| compound | case | method | remark | d(Si–Cl) between the attacked atom and the Cl from the molecule [angstrom] |
|---|---|---|---|---|
| a-Si:H with 10 at.% H (H<sub>12</sub>Si<sub>108</sub> model) | reaction Si-H + HCl → Si-Cl + H2 of one molecule with one Si-H bond, at one 1.5 Å bond picked for a low product, with the attacked Si bonded to 1 H and 3 Si, and the leaving H to 1 Si, in the product | r²SCAN+rVV10 | a learned potential made the glass | 2.10 |